DFT-PBE gives the (010) surface of ordered Mg0.5Zn0.5O (No. 8) (4.9-Å-thick slab) an ionization potential of 5.61 eV.
DFT-PBEsol predicts that the (010) surface of CrB-type YGe (10.8-Å-thick slab) has a density of states within about 0.2 eV of the Fermi level of 0.530 states/eV per atom.
WC predicts that the (100) surface of MgTaNbO6 (No. 113) (9.5-Å-thick slab) (remark: doubtful: it includes the strain energy of another functional's geometry) has a surface energy of 1.17 J/m².
DFT-PBE predicts that the (111) surface of L12 FePd3 (No. 221) (9.0-Å-thick slab) has a surface energy of 1.40 J/m².
SevenNet-0+D3(BJ) (machine-learned potential) gives a Br-on-Te substitution in ordered GaTe0.5Se0.5 (No. 187) (1-in-8 replacement) a substitution energy of -0.85 eV.
DFT-PBE gives ZnSiN2 (No. 160) (remark: doubtful) a mean electronic relative permittivity of 6.005.
DFT (LDA) predicts that a sheet of orthorhombic Sb2Se3 (Pnma) (1 layer) has an electron affinity of 4.73 eV. Experimentally, Sb2Se3 (Pnma) has an electron affinity of 4.15 eV.
DFT-PBE predicts that PtNiSi2 (Pmn21) has a lattice constant a of 3.516 Å, a lattice constant b of 5.405 Å, a lattice constant c of 5.844 Å, a density of 9.268 g/cm³, a mean distance to the nearest neighbour of 2.367 Å and a shortest distance between two atoms of 2.362 Å.
r²SCAN+D4 predicts that the (100) surface of Th2Ga (No. 140) (11.2-Å-thick slab) (remark: doubtful) has a density of states within about 0.2 eV of the Fermi level of 1.144 states/eV per atom.
DFT-PBEsol gives the (010) surface of AgAu2 (No. 71) (8.2-Å-thick slab) a work function of 4.88 eV.
SevenNet-0 (machine-learned potential) gives ScInO3 (No. 161) a volume of 12.6 Å³ per atom.
DFT-PBE predicts that the (110) surface of CrIrCoPb (F-43m) (6.7 Å film) (remark: doubtful) has a surface energy of 1.06 J/m².